Simulation summary

r2SCAN run on Zn2BiSb3 in P41 finished: density = 6.07 g cm⁻³, signed distance to the hull of all other phases (positive above) = 30 meV/atom, energy of cohesion = 2.19 eV/atom